DFT results

Within PBE, the neutral point defect V_Sc in YScAlN3 [P3m1] (calculated in a cell of 24 atoms) (remark: doubtful: the moment doesn't fit the electron count, so bands are partly filled on this k-mesh) is found to have a net μ_spin per cell of 0.866 μ_B and a largest local spin magnetic moment μ_spin of 0.124 μ_B.
The point defect Hg_In (next to 1 In and 3 Te) in In3GaTe2Se2 [P3m1] (1 out of 12) was studied in PBE+D4 (remark: doubtful: the moment doesn't fit the electron count, so bands are partly filled on this k-mesh), where its net μ_spin per cell equals 0.787 μ_B and its largest local spin magnetic moment μ_spin equals 0.044 μ_B.
The neutral point defect V_Mg in MgO (magnesium oxide) [Fm-3m] (calculated in a cell of 54 atoms) was studied in r2SCAN, where its net μ_spin per cell equals 2 μ_B and its largest local spin magnetic moment μ_spin equals 0.177 μ_B.
Within PBEsol, the neutral point defect V_N (next to 1 Al and 3 Ga) in Ga6InAlN8 [P-42m] (calculated in a cell of 32 atoms) (remark: doubtful) is found to have a net μ_spin per cell of 0.328 μ_B and a largest local spin magnetic moment μ_spin of 0.038 μ_B.
Within PBEsol, the point defect Cl_S (4-fold site) in CuCrS2 (copper chromium disulfide) [R3m] (1 out of 14) (remark: doubtful: the moment doesn't fit the electron count, so bands are partly filled on this k-mesh) is found to have a net μ_spin per cell of 20.38 μ_B and a largest local spin magnetic moment μ_spin of 2.760 μ_B.
Bi substituting for Pb (4-fold site) in PbZnSSe [P3m1] (1 in 8) was studied in HSE06 (remark: doubtful), where its net μ_spin per cell equals 0.500 μ_B and its largest local spin magnetic moment μ_spin equals 0.059 μ_B.
Within PW91, the point defect Sr_Rb in cubic rubidium magnesium fluoride (doped with 25% strontium) (remark: doubtful) is found to have a net μ_spin per cell of 0.332 μ_B and a largest local spin magnetic moment μ_spin of 0.012 μ_B.
Within PBE, the point defect Si_B in cubic boron antimonide (1 out of 16) (remark: doubtful) is found to have a net μ_spin per cell of 0.333 μ_B and a largest local spin magnetic moment μ_spin of 0.015 μ_B.
Within r2SCAN, Mn substituting for Cu in Cu2O [Pn-3m] (1 in 32) (remark: doubtful: the moment doesn't fit the electron count, so bands are partly filled on this k-mesh) is found to have a net μ_spin per cell of 4.25 μ_B and a largest local spin magnetic moment μ_spin of 3.475 μ_B.
The point defect As_C (next to 1 Si and 3 Ti) in TiSiC2 [P3m1] (-1.5% biaxial strain in the (0001) plane (indexed on the ordered cell), 1 in 16) was studied in LDA (remark: doubtful), where its net μ_spin per cell equals 0.420 μ_B and its largest local spin magnetic moment μ_spin equals 0.042 μ_B.
Within WC, the point defect Pb_Sb (site 1 of 2) in a sheet of ScBiSb2Te6 (1 out of 4) (remark: doubtful) is found to have a net μ_spin per cell of 0.000 μ_B and a largest local spin magnetic moment μ_spin of 0.000 μ_B.
A neutral Ba vacancy in BaTiO3 [Pm] (30-atom cell) was studied in PBE (remark: doubtful: the moment doesn't fit the electron count, so bands are partly filled on this k-mesh), where its net μ_spin per cell equals 1.453 μ_B and its largest local spin magnetic moment μ_spin equals 0.167 μ_B.
The point defect Ti_Ga in InGaZnO4 (IGZO) [R3m] (1 out of 4) was studied in PBE (remark: doubtful), where its net μ_spin per cell equals 0.087 μ_B and its largest local spin magnetic moment μ_spin equals 0.054 μ_B.
A neutral Al vacancy (site 3 of 3) in GaAl3N4 [P3m1] (32-atom cell) was studied in r2SCAN (remark: doubtful: the moment doesn't fit the electron count, so bands are partly filled on this k-mesh), where its net μ_spin per cell equals 1.986 μ_B and its largest local spin magnetic moment μ_spin equals 0.470 μ_B.
Within r2SCAN, the point defect Ag_Cd in MgCdZn2O4 [Amm2] (1 out of 4) is found to have a net μ_spin per cell of 1 μ_B and a largest local spin magnetic moment μ_spin of 0.321 μ_B.
A neutral Zn vacancy in Ba2ZnWO6 [Fm-3m] (40-atom cell) was studied in PBE (remark: doubtful: the moment doesn't fit the electron count, so bands are partly filled on this k-mesh), where its net μ_spin per cell equals 1.877 μ_B and its largest local spin magnetic moment μ_spin equals 0.166 μ_B.
The point defect In_Si in zinc-blende silicon carbide (1 out of 27) was studied in PBEsol (remark: doubtful: the moment doesn't fit the electron count, so bands are partly filled on this k-mesh), where its net μ_spin per cell equals 0.778 μ_B and its largest local spin magnetic moment μ_spin equals 0.061 μ_B.
Sn substituting for Sc in ScBiO3 [R3c] (1 in 6) was studied in PBEsol, where its net μ_spin per cell equals 0.999 μ_B and its largest local spin magnetic moment μ_spin equals 0.489 μ_B.
The point defect La_Hf in Na2ZnHfO4 [C2/m] (doped with 25% lanthanum) was studied in LDA (remark: doubtful), where its net μ_spin per cell equals 0.336 μ_B and its largest local spin magnetic moment μ_spin equals 0.055 μ_B.
Within vdW-DF, the neutral point defect V_P in LiBeP [P4/nmm] (calculated in a cell of 48 atoms) (remark: doubtful) is found to have a net μ_spin per cell of 0.001 μ_B and a largest local spin magnetic moment μ_spin of 0.000 μ_B.
Within vdW-DF-cx, the point defect Ni_Zn (site 1 of 3) in CdZn5O6 [Pmm2] (1 out of 10) is found to have a net μ_spin per cell of 2.062 μ_B and a largest local spin magnetic moment μ_spin of 1.579 μ_B.
Ga substituting for Si in ScInSi2O7 [C2] (1 in 6) was studied in PBEsol, where its net μ_spin per cell equals 1 μ_B and its largest local spin magnetic moment μ_spin equals 0.289 μ_B.
Within PBEsol, the neutral point defect Rb_i in rock-salt rubidium bromide (calculated in a cell of 32 atoms) (remark: doubtful: the moment doesn't fit the electron count, so bands are partly filled on this k-mesh) is found to have a net μ_spin per cell of 0.750 μ_B and a largest local spin magnetic moment μ_spin of 0.010 μ_B.
Within LDA, the neutral point defect Fe_Bi in rhombohedral bismuth ferrite (calculated in a cell of 30 atoms) is found to have a net μ_spin per cell of 5 μ_B and a largest local spin magnetic moment μ_spin of 4.036 μ_B.
Within RPBE, the neutral point defect V_Sr (site 1 of 2) in Sr3Ca2O5 [C2/m] (calculated in a cell of 30 atoms) is found to have a net μ_spin per cell of 1.999 μ_B and a largest local spin magnetic moment μ_spin of 0.267 μ_B.
The point defect Bi_Se (site 1 of 4) in HfZrSe4 [P-3m1] (1 out of 24) was studied in optB88-vdW (remark: doubtful: the moment doesn't fit the electron count, so bands are partly filled on this k-mesh), where its net μ_spin per cell equals 0.772 μ_B and its largest local spin magnetic moment μ_spin equals 0.278 μ_B.
Within LDA, the point defect Sb_S (next to 4 Zn) in HgZn3S2Se2 [Amm2] (doped with 12.5% antimony) (remark: doubtful: a missing or small moment may come from starting with too little spin, or none) is found to have a net μ_spin per cell of 0.000 μ_B and a largest local spin magnetic moment μ_spin of 0.000 μ_B.
A neutral In vacancy (site 3 of 4) in In4GaAlN6 [P3m1] (36-atom cell) was studied in WC (remark: doubtful: the moment doesn't fit the electron count, so bands are partly filled on this k-mesh), where its net μ_spin per cell equals 2.794 μ_B and its largest local spin magnetic moment μ_spin equals 0.247 μ_B.
The point defect Al_Zn (site 1 of 2) in Pb2ZnO3 [P4mm] (1 out of 4) was studied in rev-vdW-DF2 (remark: doubtful: the moment doesn't fit the electron count, so bands are partly filled on this k-mesh), where its net μ_spin per cell equals 0.750 μ_B and its largest local spin magnetic moment μ_spin equals 0.034 μ_B.
The point defect C_N (next to 3 Si) in Ge3Si3N8 [R3] (1 out of 16) was studied in PBE, where its net μ_spin per cell equals 1 μ_B and its largest local spin magnetic moment μ_spin equals 0.788 μ_B.
Within PBEsol, the point defect N_O (3-fold site) in M'-type yttrium tantalate (1 out of 16) is found to have a net μ_spin per cell of 0.999 μ_B.
A neutral H interstitial in GeSi5 [P3m1] (24-atom cell) was studied in PBE+D2 (remark: doubtful: the moment doesn't fit the electron count, so bands are partly filled on this k-mesh), where its net μ_spin per cell equals 0.599 μ_B and its largest local spin magnetic moment μ_spin equals 0.013 μ_B.